DFT results

compound; theory; remark; shortest bond from adsorbate Ta to surface N [Å]; shortest bond from adsorbate Ta to surface Ta [Å]; shortest bond from adsorbate C to surface Ta [Å]; shortest bond from adsorbate H to surface Ta [Å]; longest Ta-C bond length within the adsorbate [Å]; longest C-C bond length within the adsorbate [Å]
TaH3(NH3)Cp2 adsorbed on N-terminated ε-TaN(10-11); rev-vdW-DF2; "an adsorbate's ring lies on the surface, and has nearly left its metal; some starts fell apart, so it may be short-lived"; 2.15; 3.00; 2.30; 1.91; 2.49; 1.56